With vdW-DF3-opt2, we obtain for NaAs4O6Cl in R3m a cell volume per atom of 17 Å³/atom. With PBE, we obtain for the (100) surface plane of tetragonal PdBaSi3 in I4mm, no. 107 a work function Φ of 3.5 eV. With r2SCAN, we obtain for rhombohedral ThLa2O5 in R-3m, no. 166 a calculated band gap of 4.5 eV. Calculations on cubic In3Ac in Pm-3m, no. 221 with r2SCAN+rVV10 yield a ΔE_f of -0.5 eV/atom. With PBEsol, we obtain for AlP/SiGe (cation first, ε = −2% in SiGe) an abs(ε_barrier) of 0.486 %. Calculations on CdTe–CdSe alloy (20% CdSe) doped with P to 10^18.5 cm⁻³ and grown at 1000 °C at anion share 0.3 with HSE (33% exchange) defect energies with mass action yield a log₁₀ of the valence-band hole concentration in cm⁻³ of 17.41, a log10 of the compensating charge density in cm⁻³ of 17.85, a log10 of the solid solubility limit in atoms/cm³ of 18.61 and a supersaturation Δμ of -0.0460 eV. Calculations on H2P–Si(O)–Si–H dimers at +0.5% strain with PBE yield a strain plus steric repulsion energy of 0.99 eV per dimer and an ionization potential (IP) of 4.75 eV. With PBE, we obtain for the (101) surface plane of tetragonal Mn2B (dimanganese boride) in I4/mcm, no. 140 (spin polarisation off) a work function Φ of 4.5 eV.